First-principles data

[r2SCAN+rVV10] p(2×2)-O/Ir(111) (0.25 ML, fcc hollow), surface Ir atom (bonded to 9 Ir, and to Si of the adsorbate; 1.2 Å below the adsorbate-free surface's top heavy atom) beside intact adsorbed SiH3, adsorbed at a surface density of 0.98 × 10¹⁴ per cm² (remark: at best metastable, as a reacted form is lower): shortest bond length Ir-Ir = 2.71 Å, longest bond length Ir-Ir = 2.75 Å, bond length Ir-Si (to the adsorbate) = 2.39 Å